Calculated properties

compound, symmetry, method, remark, result
GaOsBa2O6, "Fm-3m, cubic", r²SCAN, not the ground state, crystal density 8.176 g/cm3; ⟨dNN⟩ 2.157 Å; cell length a 8.002 Å; average of the 12 shortest interatomic distances from the Ba site 2.829 Å
Sr2Cu3O4I2, I4/mmm, PBEsol, -, crystal density 5.234 g/cm3; ⟨dNN⟩ 2.310 Å; cell length a 5.501 Å; c lattice constant 14.34 Å; average of the 6 shortest interatomic distances from the I site 3.407 Å
WZrSiN, "R3m, rhombohedral", LDA, -, crystal density 9.594 g/cm3; ⟨dNN⟩ 2.255 Å; cell length a 3.169 Å; c lattice constant 18.93 Å; average of the 3 shortest interatomic distances from the W site 2.098 Å
ReMoSTe3, "P3m1, trigonal", PBE+D3(BJ), -, crystal density 8.914 g/cm3; ⟨dNN⟩ 2.615 Å; cell length a 3.357 Å; c lattice constant 13.31 Å; average of the 6 shortest interatomic distances from the Mo site 2.574 Å